Computed values

Ge2Se3 [R-3m, #166]
functional: r2SCAN+rVV10
E_form: -0.20 eV per atom

Er2O2S [P-3m1, #164]
functional: DFT-HSE06
E_form: -3.42 eV per atom